First-principles data

According to DFT (r2SCAN), Ti4GeN2 in Cmcm, #63 has a reflectance (450 nm) of 43 %, a reflectance (550 nm) of 50 %, a reflectance (633 nm) of 55 % and a reflectance (650 nm) of 55 %. According to DFT (r2SCAN), Zr4CuGa3 in Pmm2, #25 has a reflectance (450 nm) of 39 %, a reflectance (550 nm) of 38 %, a reflectance (633 nm) of 44 % and a reflectance (650 nm) of 46 %. At the r2SCAN+U+rVV10 level, AgV2Br6 in P-31m, #162 shows a reflectance (450 nm) of 16 %, a reflectance (550 nm) of 15 %, a reflectance (633 nm) of 13 % and a reflectance (650 nm) of 13 %. At the DFT (r2SCAN) level, Ca2LaMg2In2 in R-3m, #166 shows a reflectance (450 nm) of 49 %, a reflectance (550 nm) of 53 %, a reflectance (633 nm) of 52 % and a reflectance (650 nm) of 51 %. According to DFT (r2SCAN), NaTl2Rh3O8 in R3m, #160 has a reflectance (450 nm) of 31 %, a reflectance (550 nm) of 24 %, a reflectance (633 nm) of 20 % and a reflectance (650 nm) of 18 %. At the DFT (r2SCAN) level, TaMo6 in I4/mmm, #139 shows a reflectance (450 nm) of 58 %, a reflectance (550 nm) of 59 %, a reflectance (633 nm) of 62 % and a reflectance (650 nm) of 62 %. According to DFT (r2SCAN), La2CuAu3Si4 in P-4m2, #115 has a reflectance (450 nm) of 52 %, a reflectance (550 nm) of 51 %, a reflectance (633 nm) of 48 % and a reflectance (650 nm) of 48 %. According to DFT (r2SCAN), LaPdAg in Pnma, #62 has a reflectance (450 nm) of 40 %, a reflectance (550 nm) of 45 %, a reflectance (633 nm) of 47 % and a reflectance (650 nm) of 48 %. According to DFT (r2SCAN), UNiGa5 in P4/mmm, #123 has a reflectance (450 nm) of 56 %, a reflectance (550 nm) of 58 %, a reflectance (633 nm) of 60 % and a reflectance (650 nm) of 60 %. At the DFT (r2SCAN) level, Ti6ON in P-31c shows a reflectance (450 nm) of 52 %, a reflectance (550 nm) of 51 %, a reflectance (633 nm) of 55 % and a reflectance (650 nm) of 55 %. At the DFT (r2SCAN) level, Pd12In3Sb in P4/mmm, #123 shows a reflectance (450 nm) of 63 %, a reflectance (550 nm) of 64 %, a reflectance (633 nm) of 64 % and a reflectance (650 nm) of 64 %. According to DFT (r2SCAN), Sr4AgZn in P4/mmm, #123 has a reflectance (450 nm) of 41 %, a reflectance (550 nm) of 69 %, a reflectance (633 nm) of 71 % and a reflectance (650 nm) of 70 %. According to DFT (r2SCAN), NbRhP2 in Pnma, #62 has a reflectance (450 nm) of 48 %, a reflectance (550 nm) of 45 %, a reflectance (633 nm) of 44 % and a reflectance (650 nm) of 45 %. At the r2SCAN+rVV10 level, As3Se4 in C2/m shows a reflectance (450 nm) of 69 %, a reflectance (550 nm) of 64 %, a reflectance (633 nm) of 62 % and a reflectance (650 nm) of 62 %. At the DFT (r2SCAN) level, HfTiN2 in P4/mmm, #123 shows a reflectance (450 nm) of 44 %, a reflectance (550 nm) of 81 %, a reflectance (633 nm) of 88 % and a reflectance (650 nm) of 88 %. According to DFT (r2SCAN), Ba3ZnGa4 in Pmmn, #59 has a reflectance (450 nm) of 48 %, a reflectance (550 nm) of 52 %, a reflectance (633 nm) of 49 % and a reflectance (650 nm) of 49 %. According to DFT (r2SCAN), PuOs2 in Fd-3m has a reflectance (450 nm) of 60 %, a reflectance (550 nm) of 65 %, a reflectance (633 nm) of 71 % and a reflectance (650 nm) of 72 %. At the DFT (r2SCAN) level, Ag2Au9Ga in P4/mmm shows a reflectance (450 nm) of 48 %, a reflectance (550 nm) of 63 %, a reflectance (633 nm) of 83 % and a reflectance (650 nm) of 84 %. According to DFT (r2SCAN), NaAg2 in Fd-3m, #227 has a reflectance (450 nm) of 74 %, a reflectance (550 nm) of 82 %, a reflectance (633 nm) of 82 % and a reflectance (650 nm) of 82 %. According to DFT (r2SCAN), Zr5Ga3O in P63/mcm, #193 has a reflectance (450 nm) of 48 %, a reflectance (550 nm) of 48 %, a reflectance (633 nm) of 50 % and a reflectance (650 nm) of 50 %. According to DFT (r2SCAN), Pt5Cu6Zn in Immm has a reflectance (450 nm) of 59 %, a reflectance (550 nm) of 63 %, a reflectance (633 nm) of 63 % and a reflectance (650 nm) of 63 %. At the DFT (r2SCAN) level, TiAuZn6 in P4/mmm, #123 shows a reflectance (450 nm) of 58 %, a reflectance (550 nm) of 58 %, a reflectance (633 nm) of 59 % and a reflectance (650 nm) of 59 %. At the DFT (r2SCAN) level, ScZr3C4 in P2/c, #13 shows a reflectance (450 nm) of 38 %, a reflectance (550 nm) of 45 %, a reflectance (633 nm) of 49 % and a reflectance (650 nm) of 50 %. According to DFT (r2SCAN), LaRhPt2 in R-3m has a reflectance (450 nm) of 58 %, a reflectance (550 nm) of 60 %, a reflectance (633 nm) of 63 % and a reflectance (650 nm) of 63 %.